Calculated properties

Task: estimate the r2SCAN+rVV10 result for rhombohedral ordered Ge₀.₉Si₀.₁ (space group R3m, #160).
Answer: calculated band gap Eg 0.5 eV

Q: What does r2SCAN meta-GGA give for orthorhombic K3 Nb2 O9 Ta1 (space group Amm2, #38) ((100)-plane biaxial strain: +3%)?
A: The strain energy per atom is 12.49 meV per atom and the average in-plane stress (σxx + σyy)/2 (tensile > 0) is 4.678 GPa.

Q: What does GGA-PBE give for trigonal Al1 Ga1 In1 P3 (space group P3m1, #156)?
A: The formation energy is -0.4 eV/atom.

Q: What does PET-OMAD-S+D3(BJ) (machine-learned potential) give for rhombohedral ordered AlSe₀.₅S₀.₅ (space group R3m, #160)?
A: The min. optical phonon freq. at Γ (imag. as negative) is 72.38 cm^-1.

Task: estimate the DFT-LDA result for PdGa2Si2 (space group P-3m1) (on the lattice of PdAl2Si2).
Answer: electronic density of states near the Fermi level (within about 0.2 eV) 0.279 states/eV per atom

Task: estimate the PET-OMat-S (machine-learned potential) result for rhombohedral Bi1 Te3 (space group R3m, #160).
Answer: formation energy 0.1 eV/atom

Task: estimate the RPBE result for tetragonal O6 Sn1 Sr2 Ti1 (space group P4mm, #99) ((001)-plane biaxial strain: +0.75%).
Answer: hole effective mass mh* harmonically averaged over directions 1.103 m_0

Q: What does PET-OMAD-S (machine-learned potential) give for InAlAsSb (space group R3m) (-0.5% uniaxial strain along [0001])?
A: The volume is 29 Å^3/atom.

Q: What does r2SCAN meta-GGA give for hexagonal ordered Sn₀.₅Ge₀.₅ (space group P6₃/mmc, #194)?
A: The electronic density of states near the Fermi level (within about 0.2 eV) is 0.453 states/eV per atom, the Fermi-surface average of vF is 10.51 10⁵ m/s, the Voigt–Reuss–Hill shear modulus is 19.06 GPa, the Young's modulus (Voigt–Reuss–Hill average) is 51.49 GPa, the energy relative to wurtzite is 247.5 meV per atom and the isotropic Poisson ratio (VRH) is 0.350.

Q: What does DFT-LDA give for cubic Fe1 Hf1 O6 Sr2 (space group Fm3̄m, #225)?
A: The electronic density of states near the Fermi level (within about 0.2 eV) is 0.329 states/eV per atom, the spin polarization near EF is -100 % and the largest local spin magnetic moment μ_spin is 1.532 Bohr magnetons.

Task: estimate the SevenNet-0 (machine-learned potential) result for trigonal Ca1 O2 Te1 Ti1 (space group P3m1, #156) (+6.75% shear deformation between [0001] and [11̄00]).
Answer: strain energy per atom 7.998 meV per atom and shear stress 2.143 GPa

Task: estimate the SevenNet-0 (machine-learned potential) result for monoclinic Ag5 Cu1 Sn2 (space group Pm, #6) (-1.5% uniaxial strain parallel to [100]).
Answer: strain energy per atom 0.418 meV per atom and uniaxial normal stress (compression negative) -0.495 GPa